With PBEsol, we obtain for Mg3BiPAs2 in P-6m2 (at 2 GPa) (remark: without LO-TO splitting) a top optical phonon of 432 cm⁻¹.